Computed values

At the RPBE//rev-vdW-DF2 level, the dissociation of adsorbed (CH3)3CNH2 into adsorbed CH3C(CH2)(CH3)NH2 and H on Cl-precovered Ir(111) (6.8 Cl atoms per nm²) (1.03 nm² of surface per periodic cell) (remark: any barrier to entering the layer is left out) shows a transition-state energy relative to the gas-phase reactant of 1.13 eV.
According to r2SCAN+rVV10 with HSE06 band edges, interstitial Ni in rhombohedral Bi2Te3 in R-3m (in the growth that favours it most, with chemical potentials relative to the elements of -0.04 eV for Ni) (remark: a lower state may be missing; the defect may not keep this charge in a larger cell; not checked against measurements) has a defect formation energy at the valence band maximum (q = -1) of 2.20 eV and a defect formation energy at the valence band maximum (q = -2) of 3.47 eV.
At the PBEsol on r2SCAN geometries level, solute Ge atoms in Re in P6_3/mmc, No. 194 (remark: the same calculation in r2SCAN missed its lab check on differences between solutes) shows an activation energy for vacancy-mediated diffusion at equilibrium, referenced to the most stable site of 4.87 eV.
According to r2SCAN molecular dynamics, the In primary knock-on atom (PKA) in As2GaIn (CuAu-type ordered zincblende, As_4 first-neighbour shell, 144 atoms, T = 0 K, direction about 3° from [111] and 2° to the closest bond, passing 0.1 Å from the As atom 2.6 Å ahead, one MD run with a 10.9 eV recoil) has a recoil atom displacement after 7.85 fs of 0.33 angstrom, a recoil atom displacement after 10.57 fs of 0.44 angstrom, a recoil atom displacement after 16.37 fs of 0.66 angstrom, a recoil atom displacement after 23.47 fs of 0.87 angstrom, a recoil atom displacement after 34.03 fs of 1.02 angstrom and a recoil atom displacement after 49.33 fs of 1.08 angstrom.
At the r2SCAN+rVV10 level, the band of the symmetric C-H stretch of CH3 bonded to Al (one mode per cell) at the reacting site after the step AlMe3 → AlMe2* + Me* on Rh(111) (clean) (cell covering 1.0 square nanometres) (remark: such values missed their lab check in r2SCAN+rVV10; the product may have lower forms) shows a harmonic frequency ω of 3007 1/cm, an anharmonic frequency (Morse estimate) of 2879 1/cm and a harmonic frequency with H replaced by D of 2157 1/cm.
At the RPBE on rescaled rev-vdW-DF2 geometries level, atomic O on the Si/Ti-terminated TiSi(210) surface (axes b < c < a, 1.0 O atoms/nm², most stable site) (remark: the same calculation in rev-vdW-DF2 missed its lab check on pure metals) shows a ΔE_ads for H2O(g) + * → O* + H2(g) (negative if exothermic) of -1.22 eV.
According to r2SCAN ΔSCF on r2SCAN+rVV10 geometries, a surface F atom (bonded to Hf; accepting an H bond from N; 1.7 Å below the adsorbate-free surface's top heavy atom) beside intact adsorbed HNMe2 on F/a-HfO2 at 6.7 F atoms nm⁻² (coverage = 0.84/nm2) (remark: its lab check passed, but had no case like this; one small patch, and a learned potential made the glass; the surface is metastable, as it has a lower form; a bond of the surface opens) has a F 1s binding energy (referenced to the vacuum level of the adsorbate-free surface, calibrated to one measured line) of 690.45 eV.
According to ωB97M-V/SMD//B3LYP-D4 with no outer waters, the aqueous conversion of [Y(C3H2O4)(OH)(H2O)4] (pentagonal bipyramidal, singlet, ligand bound by 2 carboxyl O) to [Y(C3H2O4)(OH)(H2O)5] (dodecahedral, singlet, ligand bound by 2 carboxyl O) (balanced by liquid water; ligand, in any protonation state: malonate) (remark: not checked against measurements) has a ΔG°(25 °C) of 14.4 kJ/mol.